Simulation summary

orthorhombic Ru3CuPtNi7 (Pmmm) / DFT (r2SCAN) / density of states within about 0.4 eV of the Fermi level 1.601 states/eV per atom
monoclinic ordered Ta0.5Nb0.5SiP (Pm) / mBEEF / density of states within about 0.4 eV of the Fermi level 0.416 states/eV per atom
Sc6O3N2 (C2/m) / DFT (r2SCAN) / density of states within about 0.4 eV of the Fermi level 0.362 states/eV per atom
rhombohedral ordered Ba0.5Ca1.5Rh3Cu (R3m), -3.6% strain along the [0001] axis, no transverse cell relaxation / optB88-vdW / density of states within about 0.4 eV of the Fermi level 0.896 states/eV per atom